{"formula": "HfZrN₂", "sg": "P4mm", "case": "(001) plane strained biaxially by +2%, remaining dimensions unchanged", "xc": "GGA-PBEsol", "remark": "doubtful", "density of states within about 0.4 eV of the Fermi level [states/eV per atom]": 0.320, "energy relative to the unstrained cell [meV/atom]": 18.96}
{"formula": "CoCu", "sg": "Imma", "xc": "GGA-PBEsol", "density of states within about 0.4 eV of the Fermi level [states/eV per atom]": 1.004, "spin polarisation near the Fermi level [%]": -67.80, "largest spin moment on one atom [μB]": 1.639, "energy relative to the R-3m order [meV/atom]": 16.65}
{"formula": "GeSi₇C₇Sn", "sg": "P3m1", "xc": "GGA-PBE", "density of states within about 0.4 eV of the Fermi level [states/eV per atom]": 0.137}
{"formula": "W3MoSi8", "sg": "P2/m", "case": "-3.6% biaxial strain in the (010) plane, other dimensions held", "xc": "GGA-PBEsol", "density of states within about 0.4 eV of the Fermi level [states/eV per atom]": 0.094, "energy relative to the unstrained cell [meV/atom]": 75.24, "mean in-plane stress, positive in tension [GPa]": -27.66}
{"formula": "TaNb5C6", "sg": "P-6", "case": "+1% biaxial strain in the (0001) plane", "xc": "GGA-PBE", "density of states within about 0.4 eV of the Fermi level [states/eV per atom]": 0.540}
{"formula": "Bi7AsSe4", "sg": "P3m1", "xc": "PBE+D3(BJ)", "density of states within about 0.4 eV of the Fermi level [states/eV per atom]": 0.390}
{"formula": "Mn₃Co₆Ga₂Si", "sg": "I4/mmm", "case": "+1% (001) biaxial strain", "xc": "GGA-PBEsol", "density of states within about 0.4 eV of the Fermi level [states/eV per atom]": 0.502, "spin polarisation near the Fermi level [%]": 66.22, "largest spin moment on one atom [μB]": 2.810, "energy relative to the unstrained cell [meV/atom]": 1.777, "mean in-plane stress, positive in tension [GPa]": 2.500}
{"formula": "Ta₄VCr₂N₇", "sg": "C2/m", "xc": "vdW-DF-cx", "remark": "doubtful", "density of states within about 0.4 eV of the Fermi level [states/eV per atom]": 0.493, "spin polarisation near the Fermi level [%]": -2.79, "largest spin moment on one atom [μB]": 1.937}
{"formula": "FeCl₂", "sg": "C2/m", "case": "in the unit cell of MnCl₂", "xc": "rev-vdW-DF2", "remark": "doubtful", "density of states within about 0.4 eV of the Fermi level [states/eV per atom]": 0.979}
{"formula": "TiHfCN", "sg": "Cm", "case": "-1.5% uniaxial strain along [010]", "xc": "GGA-PBEsol", "density of states within about 0.4 eV of the Fermi level [states/eV per atom]": 0.277, "energy relative to the unstrained cell [meV/atom]": 3.751, "uniaxial stress, positive in tension [GPa]": -7.316}
{"formula": "NbWSe₄", "sg": "P3̄m1", "case": "(0001) plane strained biaxially by -2.4%, remaining dimensions unchanged", "xc": "GFN1-xTB (tight binding)", "density of states within about 0.4 eV of the Fermi level [states/eV per atom]": 0.610, "energy relative to the unstrained cell [meV/atom]": 10.07, "mean in-plane stress, positive in tension [GPa]": -3.926}
{"formula": "MoReS₄", "sg": "P3̄m1", "case": "pressure: 2 GPa", "xc": "rVV10", "density of states within about 0.4 eV of the Fermi level [states/eV per atom]": 0.436}
{"formula": "NbMo2WS8", "sg": "Imm2", "xc": "GFN1-xTB (tight binding)", "density of states within about 0.4 eV of the Fermi level [states/eV per atom]": 0.288}
{"formula": "D8m W₅Si₃", "xc": "WC", "density of states within about 0.4 eV of the Fermi level [states/eV per atom]": 0.557}
{"formula": "FeNiO2", "sg": "C2/m", "case": "+2% biaxial strain in the (100) plane, other dimensions held", "xc": "GGA-PBE", "remark": "doubtful", "density of states within about 0.4 eV of the Fermi level [states/eV per atom]": 0.737}
{"formula": "TiRu₂IrO₈", "sg": "P2/m", "xc": "GGA-PBE", "density of states within about 0.4 eV of the Fermi level [states/eV per atom]": 0.595}
{"formula": "WSe₃", "sg": "P6/mmm", "xc": "GGA-PBEsol", "density of states within about 0.4 eV of the Fermi level [states/eV per atom]": 0.710}
{"formula": "Cd₃HgO₄", "sg": "P4/mmm", "case": "in the unit cell of MnCd₃O₄", "xc": "WC", "density of states within about 0.4 eV of the Fermi level [states/eV per atom]": 0.090}
{"formula": "Nb₄C₃Hf", "sg": "P6₃/mmc", "xc": "RPBE", "density of states within about 0.4 eV of the Fermi level [states/eV per atom]": 0.555}
{"formula": "NbTi3O8", "sg": "C2/m", "case": "+1.2% biaxial strain in the (001) plane", "xc": "GGA-PBE", "remark": "doubtful", "density of states within about 0.4 eV of the Fermi level [states/eV per atom]": 0.364}
{"formula": "Sn₂Si₆C₅Ge₃", "sg": "P3m1", "xc": "DFT-LDA", "density of states within about 0.4 eV of the Fermi level [states/eV per atom]": 0.170}
{"formula": "LiMg₂O₄", "sg": "Imma", "xc": "GGA-PBEsol", "remark": "doubtful", "density of states within about 0.4 eV of the Fermi level [states/eV per atom]": 0.162}
{"formula": "TaVO₄", "sg": "Pmn2₁", "xc": "GGA-PBEsol", "density of states within about 0.4 eV of the Fermi level [states/eV per atom]": 0.404, "spin polarisation near the Fermi level [%]": 67.82}
{"formula": "W₂Sn₂S₇Se", "sg": "Pm", "xc": "LAK", "density of states within about 0.4 eV of the Fermi level [states/eV per atom]": 0.271}